Calculated properties

Compound & Symmetry & Functional & Remark & V/N [Å3/atom] \\
\hline
triclinic InGa$_3$Al$_2$As$_2$Sb$_4$ & No. 1 & PBEsol & - & 27.6 \\
tetragonal yttrium nickel borocarbide (YNi$_2$B$_2$C) & No. 139 & PET-OMat-S (machine-learned potential) & - & 10.9 \\
monoclinic Au$_4$In$_3$Sb & No. 8 & PBEsol & - & 21.1 \\
cubic BaPbHf$_2$O$_6$ & No. 225 & SevenNet-l3i5 (machine-learned potential) & - & 14.6 \\
InYGa & P-62m & PET-OMAD-S (machine-learned potential) & - & 22.2 \\
tetragonal LaIrGa$_3$ & No. 107 & PET-OMat-S (machine-learned potential) & - & 20.3 \\
tetragonal ZrAu$_4$ & No. 139 & HSEsol & doubtful: a reported test of magnetic order or of stability may not show what is said of it & 17.8 \\
monoclinic Sc$_8$Ir$_2$CuAu$_3$In$_2$ & No. 6 & r2SCAN & - & 19.1 \\
tetragonal Co$_4$Ru$_3$Ni & No. 115 & PBEsol & - & 11.4 \\
hexagonal MgLaCu & No. 189 & PBEsol & - & 22.8 \\
orthorhombic W$_3$Mo$_2$ & No. 69 & EAM (force field) & - & 15.8 \\
tetragonal Na$_2$BaSiSe$_4$ & No. 121 & r2SCAN & - & 28.1 \\